Calculated properties

At the PBE level, tetragonal Au1 Ga1 I6 K2 [P4/mmm] shows a volumetric mass density of 4.666 g/cm³, a ⟨d_NN⟩ of 3.097 Å, an a-axis lattice constant of 5.824 Å, a lattice constant c of 11.61 Å and an average of the 6 shortest interatomic distances from the Ga site of 2.867 Å.